Calculated properties

Crystal & Space group & Theory & Density of electronic states g(E) within roughly 0.4 eV on either side of the Fermi level [states/eV per atom] \\
\hline
Ti$_4$SiC$_2$Sb & P-6m2, No. 187 & PBEsol & 0.506 \\